rev-vdW-DF2 run on (1 0 0)-oriented orthorhombic Sc5AsSe4 surface (space group No. 71), d_slab = 7.6 Å finished: work function φ = 3.71 eV
SevenNet-l3i5 (machine-learned potential) run on W4Ru3Ni (space group Fmmm) finished: volume = 14.6 Å^3/atom
MS1 run on (1 0 0)-oriented tetragonal SrCuAsF surface (space group No. 129), d_slab = 10.2 Å finished: work function φ = 3.42 eV
optB88-vdW run on tetragonal YCuOSe (space group No. 129), Pd at the Cu position (Pd_Cu), 1/8 substitution (remark: doubtful: it includes the strain energy of another functional's geometry) finished: ΔE_sub = 0.57 eV
GGA-PBEsol run on monoclinic Au2Cu8Si (gold copper silicide) (space group No. 12), (1 0 0) facet, d_slab = 6.3 Å finished: work function φ = 4.73 eV
PET-OMat-S (machine-learned potential) run on hexagonal intermetallic CoGa2Al6 (space group No. 189) finished: Hill shear modulus = 33.65 GPa, VRH-averaged elastic modulus E = 88.83 GPa, elastic stiffness c11 = 145.3 GPa, elastic stiffness c12 = 49.20 GPa, elastic stiffness c13 = 65.35 GPa, elastic stiffness c33 = 97.70 GPa
rVV10 run on monoclinic UB2O6 (space group No. 15), freestanding sheet, 2L (remark: doubtful) finished: mh* (harmonic average over directions) = 6.423 mₑ
MACE-MPA-0 (machine-learned potential) run on karrooite (MgTi2O5), Ag at the Mg position (Ag_Mg), 1/6 substitution finished: ΔE_sub = 6.18 eV
SOGGA11 run on In6N2PAs3 (space group P1), C substituting for As (site 2 of 3), 1 in 6 finished: ΔE_sub = 2.74 eV
rev-vdW-DF2 run on rhombohedral intermetallic TiCu2Al4 (space group No. 160) finished: calculated bandgap energy = 0.00 eV
BEEF-vdW run on PdAu4Ag3 (space group I4/mmm), (100) surface, 10.1 Å film (remark: doubtful: it includes the strain energy of another functional's geometry) finished: surface energy per unit area = 0.88 J m-2
r²SCAN run on cubic intermetallic Nb6NiAu (space group No. 200), neutral vacancy on the Au sublattice (V_Au), 32-atom supercell, referenced to the pure elements finished: defect formation enthalpy ΔHf = 3.49 eV
r2SCAN+SOC run on tetragonal intermetallic BaSr2Zn (space group No. 99), neutral Ba on the Sr site (Ba_Sr) (12-fold site), 32-atom supercell, referenced to the pure elements (remark: doubtful: it includes the strain energy of another functional's geometry) finished: defect formation enthalpy ΔHf = 0.07 eV
SCAN run on kotulskite (PdTe), neutral Pd self-interstitial (Pd_i), 32-atom supercell, Te-rich conditions (remark: doubtful: it includes the strain energy of another functional's geometry) finished: defect formation enthalpy ΔHf = 1.26 eV
GGA-PBEsol run on (1 0 0)-oriented tetragonal La3Ni2N3P2 surface (space group No. 139), d_slab = 7.5 Å finished: work function φ = 2.86 eV
r²SCAN run on orthorhombic AgSnCrSe3 (silver tin chromium selenide) (space group No. 63), (0 1 0) facet, d_slab = 7.2 Å finished: net spin moment = 0.50 μB per atom
MACE-MPA-0 (machine-learned potential) run on tetragonal intermetallic CaLa2Pt2 (space group No. 127) finished: elastic stiffness c44 = 22.70 GPa, isotropic Poisson ratio (VRH) = 0.359, polycrystalline longitudinal sound velocity = 3.176 km/s, transverse acoustic velocity vT in polycrystalline form = 1.490 km/s, Debye temperature from elastic wave velocities = 167.2 K
TM run on monoclinic Cs4Sn2BrCl3I4 (space group No. 12) (remark: doubtful: it includes the strain energy of another functional's geometry) finished: excess enthalpy over a mechanical mixture of I4/mmm Cs2SnCl2I2 and I4/mmm Cs2SnBr2I2 = 1.268 meV atom⁻¹
vdW-DF3-opt1 run on monoclinic Zr5P2Se4 (space group No. 12), neutral vacancy on the Se sublattice (V_Se) (6-fold site), 33-atom supercell finished: electronic DOS in a window of about ±0.4 eV centered on the Fermi energy = 0.479 states/eV per atom
HSE run on Ag2HfCl6 (silver hafnium chloride), neutral vacancy on the Hf sublattice (V_Hf) in a sheet, 36-atom supercell finished: E_vac − E_CBM = 6.66 eV
PET-OMat-S (machine-learned potential) run on orthorhombic Zr2TaNb3N2 (zirconium tantalum niobium nitride) (space group No. 74) finished: volume = 15.5 Å^3/atom
r²SCAN run on monoclinic Ba2V3O9 (barium vanadium oxide) (space group No. 4), Y at the vanadium position (Y_V) (site 1 of 3), 1/6 substitution finished: lattice constant a = 8.489 Å, cell length b = 6.131 Å, lattice parameter c = 9.599 Å, average of the 4 shortest interatomic distances from the doping site = 2.167 Å, per-atom volume change ΔV/V0 = 12.33 %
r²SCAN run on orthorhombic intermetallic AuAl (space group No. 62) finished: mass density = 10.79 g/cm^3, average nearest-neighbour interatomic distance = 2.588 Å, average distance between Au and its 10 nearest neighbours = 2.821 Å [experiment: AuAl (monoclinic B31, P21/m): density 10.7 g/cm³]
MACE-MPA-0 (machine-learned potential) run on ZrCuSi (space group Pnma), (001) surface, 10.8 Å film finished: surface energy per unit area = 1.90 J m-2